{"compound": "t-HfO2:Er (P42/nmc) with 6.25% Er on the cation sublattice and 1.56% charge-compensating V_O on the O sublattice", "system": "lattice-matched to the polar phase's (111) plane under -2% biaxial strain, own minimum-energy orientation, cation disorder from a single Hf30Er2O63 SQS", "method": "r2SCAN+rVV10", "remark": "the tetragonal cell is distorted, and is tetragonal only on average", "average Born effective charge of Er [e]": 3.96, "average Born effective charge of Hf [e]": 5.17, "average Born effective charge of O [e]": -2.59}
{"compound": "t-Hf0.5Zr0.5O2:Er (P42/nmc) with 6.25% Er on the cation sublattice and 1.56% charge-compensating V_O on the O sublattice", "system": "lattice-matched to the polar phase's (111) plane under -2% biaxial strain, own minimum-energy orientation, cation disorder from a single Hf15Zr15Er2O63 SQS", "method": "r2SCAN+rVV10", "remark": "the tetragonal cell is distorted, and is tetragonal only on average", "average Born effective charge of Er [e]": 3.96, "average Born effective charge of Hf [e]": 5.22, "average Born effective charge of Zr [e]": 5.37, "average Born effective charge of O [e]": -2.65}
{"compound": "ZrO2:Er (Pca2₁, 6.25% cation-site substitution, 1.56% of O sites vacant for charge balance)", "system": "(111) film, εxx = εyy = 0%, single SQS cell (Zr30Er2O63)", "method": "r2SCAN+rVV10", "average Born effective charge of Er [e]": 3.94, "average Born effective charge of Zr [e]": 5.34, "average Born effective charge of O [e]": -2.67}
{"compound": "erbium-doped ZrO2, monoclinic P21/c polymorph, 6.25% cation-site substitution, 1.56% of O sites vacant as compensation", "system": "fully relaxed Zr30Er2O63 supercell, one special quasi-random structure", "method": "r2SCAN+rVV10", "average Born effective charge of Er [e]": 3.89, "average Born effective charge of Zr [e]": 5.26, "average Born effective charge of O [e]": -2.63}